Simulation summary

1. LaLuBiO2 (P4/mmm): r²SCAN+rVV10 volume 20.9 Å³ per atom
2. YAlSn (Cmcm): r²SCAN formation energy -0.56 eV per atom
3. AgI2Br (Cmcm): vdW-DF3-opt2 formation energy -0.07 eV per atom
4. Ag4CuI4Br (I4): DD-r²SCANH with spin-orbit coupling calculated band gap 1.89 eV
5. molybdenum oxytetrafluoride (I4): r²SCAN+D4, at 0 K, by one route spontaneous polarisation 68.1 μC/cm²
6. Sr2TaSbO6 (P2_1/c): r²SCAN, averaged at 300 K mean hole mass 0.45 mₑ
7. tin telluride (R-3m): r²SCAN formation energy -0.26 eV per atom [observed: SnTe (Fm-3m): formation enthalpy = -61.3 kJ/mol (298 K)]
8. Cs2TlBiF6 (Fm-3m): HSE calculated least direct gap 3.90 eV
9. CsBr2F (P4/mmm): r²SCAN, of the electrons alone, at long wavelengths refractive index 1.822, birefringence 0.814
10. PbPdF6 (R-3m): r²SCAN+rVV10 net magnetic moment 0.00 μB per atom
11. CuPaCl6 (P-31m), spin polarization neglected: r²SCAN volume 28.9 Å³ per atom
12. Li3BiS3 (P4/nmm): r²SCAN+rVV10 volume 19.5 Å³ per atom
13. Li2IrN (P-3m1): r²SCAN net magnetic moment 0.00 μB per atom
14. Sr2Hg2SeS3 (Pm): HSE formation energy -1.26 eV per atom
15. Cu2MgHfSe4 (P-3m1): r²SCAN formation energy -0.93 eV per atom
16. Bi2(CO3)2(SO4) (P-42_1m): r²SCAN, on the structure from r²SCAN, of the electrons alone, at long wavelengths refractive index in r2SCAN 1.733, birefringence in r2SCAN 0.247
17. Na2CdSiO4 (Pmn2_1): HSE calculated band gap 4.00 eV
18. TlBaScBr6 (P321): HSE calculated least direct gap 4.13 eV
19. RbBa2SbS5 (I4/mcm): r²SCAN net magnetic moment 0.00 μB per atom
20. Pb2SnF6 (P-1): r²SCAN+rVV10 volume 16.1 Å³ per atom
21. CsBaLuF6 (R3): r²SCAN density 4.48 g/cm³, energy above competing phases 85 meV/atom, cohesive energy 5.32 eV/atom
22. antifluorite K2O (Fm-3m): DD-r²SCANH calculated band gap 4.68 eV
23. InSeBr (R3m): r²SCAN+rVV10, averaged at 300 K mean hole mass 1.24 mₑ
24. LaGaH6 (R-3), temperature: 300, bands: hse06, carriers: holes, doping: 19: AMSET without the carriers' screening of phonons (r²SCAN's bands fitted to HSE06's, with spin-orbit coupling) share of polar phonons in the pure crystal's scattering of holes at 300 K 80 %, rate at which polar phonons scatter holes in the pure crystal at 300 K 16.0 per ps, Seebeck coefficient with 10¹⁹ holes per cm³ at 300 K by AMSET 358 μV/K
25. LaAuSb2 (P4/nmm), wavelength: 633, thickness: 10: PBEsol, from the optical spectrum plasma energy of the free electrons 4.37 eV
26. TlCaSbTe3 (C2/m): r²SCAN, on the structure from rev-vdW-DF2 electronic permittivity in r2SCAN 19.35
27. Ba2MgCdTe4 (Pmc21), temperature: 300, bands: hse06, carriers: electrons, doping: 19: perturbation theory (r²SCAN) electronic permittivity, as AMSET was given it 6.2
28. 1H-CaAlSi: r²SCAN+rVV10 least plasma energy over polarisations 3.57 eV, share of sunlight that a flat surface absorbs 55 %, plasmonic quality −ε1/ε2 at 633 nm 0.00, reflectance at 633 nm 33 %
29. La3B2N3 (P2/m): GGA-PBEsol density 6.15 g/cm³, states at Fermi level 0.31 per eV per atom
30. Sr3ThN3H (Pm-3m): HSE volume 17.9 Å³ per atom
31. MgCd(SCN)4 (Pc): r²SCAN volume 25.3 Å³ per atom
32. CsAlGe2Te6 (P1): GGA-PBE net magnetic moment 0.00 μB per atom